Simulation summary

1. the reaction SiClCH3* → SiCH3* + Cl* on Si-terminated C54-TiSi2(111): optB88-vdW//rev-vdW-DF2 (remark: not checked against measurements) reaction energy (each species adsorbed separately) 0.21 eV
2. MoO$_{2}$NCl(a) + H(a) → MoO$_{2}$N(a) + HCl(a) step on a β-Mo$_{2}$N(001) slab with both Mo and N in the terminating layer: rev-vdW-DF2 (remark: this method puts whole depositions too far uphill) reaction energy (each species adsorbed separately) 1.79 eV
3. bare Mo(110), reaction Hf(NMe2)4 → C8H23HfN4* + H* (by C-H scission; Hf(NMe2)4 = tetrakis(dimethylamido)hafnium) at a full inhibitor layer of (dimethylamino)trimethylsilane (bound by SiMe3(NMe2) → SiC5H14N* + ½ H2; 2.0 per nm²), 1.54 nm² cell: optB88-vdW//r2SCAN+rVV10 (remark: not checked against measurements; the inhibitors move aside, over an unknown barrier) reaction energy (from the separated reactants to the adsorbed products) 0.11 eV
4. CH$_{3}$O* → CH$_{3}$* + O* on Co/Si-terminated CoSi(100): RPBE//rev-vdW-DF2 (remark: not checked against measurements) reaction energy (each species adsorbed separately) -0.24 eV
5. amorphous WO$_{3}$ with 4.1 × 10¹⁴ OH/cm² (model of W native oxide), reaction MoF6 → MoF5* + F*, 1.46 nm² cell: HSE06-D3(BJ)//r2SCAN+rVV10 (remark: not checked against measurements; one patch of a glass that a learned potential made) reaction energy (from the separated reactants to the adsorbed products) -0.81 eV
6. the reaction SiH3* → SiH2* + H* on Si-terminated TiSi(210) (axes b < c < a): optB88-vdW//rev-vdW-DF2 (remark: not checked against measurements) reaction energy (each species adsorbed separately) 0.09 eV
7. reaction cymene* → cyclo[C(C(CH3)2)CHCHC(CH3)CHCH]* + H* on Ru(0001), cymene: p-cymene: r2SCAN+rVV10//rev-vdW-DF2 (remark: not checked against measurements) reaction energy (each species adsorbed separately) -0.73 eV
8. clean TiN(100) surface, reaction Hf(NMe2)4 → Hf(NMe2)3* + NMe2* (Hf(NMe2)4 = tetrakis(dimethylamido)hafnium), 1.16 nm² cell: rev-vdW-DF2//r2SCAN+rVV10 (remark: not checked against measurements) reaction energy (from the separated reactants to the adsorbed products) -1.86 eV
9. the reaction SiHF2* → SiF2* + H* on Si-terminated TaSi2(10-12): optB88-vdW//rev-vdW-DF2 (remark: not checked against measurements) reaction energy (each species adsorbed separately) -0.07 eV
10. surface reaction CH$_{3}$C(a) → CH$_{2}$C(a) + H(a) on the Si termination of HfSi(210) (unit cell axes b < c < a): r2SCAN+rVV10//rev-vdW-DF2 (remark: not checked against measurements) reaction energy (each species adsorbed separately) 0.26 eV
11. otherwise chlorine-covered silicon (001)-(2×1) surface with SB steps in the rebonded configuration, reaction CH3* + H* → CH4(g) (recombinative desorption) at two neighbouring rebonded atoms at a step's foot (Ge-CH3 and Ge-H), 4.73 nm² cell: r2SCAN+rVV10 (remark: not checked against measurements; a state with two lone dangling bonds may have a lower, spin-polarized form) reaction energy (to the separated products) 1.42 eV, reaction energy (to the adsorbed products, before desorption) 1.29 eV, desorption energy of the gaseous product 0.13 eV
12. H-covered Si(001)-2×1, strained by −3.0% in its plane, reaction Sn (second layer) + Si (top layer) → Sn (top layer) + Si (second layer) (direct exchange between the top two layers; the two bonded atoms swap places directly, with no adatom or vacancy to help), 2.22 nm² cell: r2SCAN+rVV10 (remark: not checked against measurements) reaction energy -0.08 eV
13. Ti(C$_{2}$H$_{5}$)Cl$_{3}$(ads) → Ti(C$_{2}$H$_{4}$)Cl$_{3}$(ads) + H(ads) on Al-terminated γ-TiAl(110): rev-vdW-DF2 (remark: this method puts whole depositions too far uphill) reaction energy (each species adsorbed separately) 0.09 eV
14. decomposition of surface-bound CH$_{3}$NH$_{2}$ to surface-bound CH$_{3}$NH and hydrogen adatom on Ni(111): optB88-vdW//rev-vdW-DF2 (remark: not checked against measurements) reaction energy (each species adsorbed separately) 0.09 eV
15. elementary step CH$_{2}$CHC* → CHCHC* + H* on the Ru/Si-terminated (110) surface of RuSi in the CsCl structure type: RPBE//rev-vdW-DF2 (remark: not checked against measurements) reaction energy (each species adsorbed separately) 0.39 eV
16. decomposition of surface-bound CH$_{3}$C(CH)OH to surface-bound CH$_{3}$C(C)OH and hydrogen adatom on Ir(211): rev-vdW-DF2 (remark: not checked against measurements) reaction energy (each species adsorbed separately) -0.28 eV
17. SiH$_{3}$* → SiH$_{2}$* + H* on Co/Si-terminated CoSi$_{2}$(110): RPBE//rev-vdW-DF2 (remark: not checked against measurements) reaction energy (each species adsorbed separately) 0.06 eV
18. the reaction CH3CHCH2* → CH3CHCH* + H* on Al/Rh-terminated RhAl(110): RPBE//rev-vdW-DF2 (remark: not checked against measurements) reaction energy (each species adsorbed separately) 0.25 eV
19. F transfer from adsorbed SiHF$_{2}$ to the Ni/Si-terminated NiSi(010) surface (unit cell with b < a < c) to give SiHF* and F*: RPBE//rev-vdW-DF2 (remark: not checked against measurements) reaction energy (each species adsorbed separately) -0.46 eV
20. a-Al$_{2}$O$_{3}$ with an OH site density of 7.2 sites/nm², reaction OH* + CF3COOH → O2CCF3* + H2O, 1.11 nm² cell: rev-vdW-DF2//r2SCAN+rVV10 (remark: not checked against measurements; one patch of a glass that a learned potential made; the slab has a lower form) reaction energy (from the separated reactants to the adsorbed products) -1.18 eV, reaction energy (from the separated reactants to the separated products) 0.14 eV, desorption energy of the gaseous product 1.32 eV
21. the reaction Sc(CH3NC(CH3)NCH2)(Me-amd)* → Sc(Me-amd)* + CH3NC(CH3)NCH2* on Sc/Si-terminated ScSi(010) (axes c < a < b), Me-amd: N,N'-dimethylacetamidinate: r2SCAN+rVV10//rev-vdW-DF2 (remark: this method puts whole depositions too far uphill; the program warned about an electronic state) reaction energy (each species adsorbed separately) 1.64 eV
22. OH-terminated a-MoO$_{3}$ (4.1 OH/nm²) as a model for molybdenum native oxide, reaction MoCp2H2 → MoH(C5H5)2* + H* (MoCp2H2 = bis(cyclopentadienyl)dihydridomolybdenum), 1.46 nm² cell: optB88-vdW//r2SCAN+rVV10 (remark: not checked against measurements; one patch of a glass that a learned potential made) reaction energy (from the separated reactants to the adsorbed products) -1.03 eV
23. amorphous Si3N4 with 4.3 NH2 and 4.3 NH per nm², reaction N-H* + HfCl4 → N-HfCl3* + HCl at a full inhibitor layer of trichloro(propyl)silane (bound by Si(nPr)Cl3 + H* → SiC3H7Cl2* + HCl; 2.6 per nm²), less one molecule per cell,, 1.16 nm² cell: HSE06-D3(BJ)//r2SCAN+rVV10 (remark: not checked against measurements; its edge-sharing tetrahedra may be unusually reactive; one patch of a glass that a learned potential made; the slab has a lower form) reaction energy (from the separated reactants to the separated products) 0.58 eV
24. amorphous silicon oxycarbide with 9% C and no H (modelled as Si42C10O64), reaction Si-O + HCl → Si-Cl + H-O of one molecule with one Si-O bond, at one 1.63 Å bond picked as typical, with the attacked Si bonded to 4 O, and the leaving O to 2 Si at an angle of 134° to the bond: r2SCAN on r2SCAN+rVV10 geometries (remark: the same calculation in r2SCAN+rVV10 missed its lab check on reaction energies; the glass is a bond-switching model; the attacked bond doesn't fully break) reaction energy (from the free gas and the empty glass, negative if favourable) 1.34 eV
25. the reaction SiHCl* → SiH* + Cl* on Si-terminated IrSi(011) (axes b < a < c): RPBE//rev-vdW-DF2 (remark: not checked against measurements) reaction energy (each species adsorbed separately) -0.16 eV
26. a-SiO$_{2}$ with an OH site density of 4.1 sites/nm², reaction Hhfac → hfac* + H* (by O-H scission, opening one of the surface's Si-O bonds; Hhfac = hexafluoroacetylacetone (enol)), 1.45 nm² cell: rev-vdW-DF2//r2SCAN+rVV10 (remark: not checked against measurements; one patch of a glass that a learned potential made; the slab has a lower form) reaction energy (from the separated reactants to the adsorbed products) -0.02 eV
27. amorphous InGaZnO4 with 6.9 OH per nm², reaction O-H* + O-Zr(NMe2)3* → (O)2Zr(NMe2)2* + HNMe2 (later ligand exchange; following O-H* + Zr(NMe2)4 → O-Zr(NMe2)3* + HNMe2; the grafted Zr is bonded to one O and one OH of the surface), 1.16 nm² cell: r2SCAN+rVV10 (remark: not checked against measurements; may be largely strain; one patch of a glass that a learned potential made; other bonds change too) reaction energy (to the separated products) 0.13 eV, reaction energy (to the adsorbed products, before desorption) -0.72 eV, desorption energy of the gaseous product 0.85 eV
28. conversion of adsorbed CH$_{3}$CH and adsorbed oxygen into adsorbed CH$_{2}$CH and adsorbed OH on Rh(211): r2SCAN+rVV10//rev-vdW-DF2 (remark: not checked against measurements; the slab's lower magnetic state isn't used) reaction energy (each species adsorbed separately) -0.44 eV
29. cleavage of iodine from surface-bound Al(CH$_{3}$)$_{2}$I, with Al(CH$_{3}$)$_{2}$ and I both staying adsorbed, on Al$_{3}$Ta(110) terminated by aluminum: r2SCAN+rVV10//rev-vdW-DF2 (remark: this method puts whole depositions too far uphill) reaction energy (each species adsorbed separately) 0.35 eV
30. the reaction Mo(CH3C(CH2)(CH3)N)((CH3)3CN)(N(CH3)2)2* → Mo((CH3)3CN)(N(CH3)2)2* + CH3C(CH2)(CH3)N* on Si-terminated tetragonal MoSi2(112): r2SCAN+rVV10//rev-vdW-DF2 (remark: this method puts whole depositions too far uphill; the surface itself rearranges) reaction energy (each species adsorbed separately) -1.84 eV
31. otherwise clean Si(001)-2×1 under −3.0% in-plane strain, reaction SiH3* → SiH2* + H* (decomposition of an adsorbed fragment; the group's H moves to a surface Si atom that is three or more bonds from its site, and its Si atom bonds to a surface Si atom that is two bonds from its site) at the two atoms of one dimer (Si-SiH3 and Si-H), 2.22 nm² cell: r2SCAN+rVV10 (remark: not checked against measurements) reaction energy (to the product, at the best site found) -0.96 eV
32. the reaction Al(CH3)2Cl* + IrF6* → Al(CH3)2ClF* + IrF5* on Al/Ir-terminated IrAl(110): rev-vdW-DF2 (remark: this method puts whole depositions too far uphill; the surface itself rearranges) reaction energy (each species adsorbed separately) -2.45 eV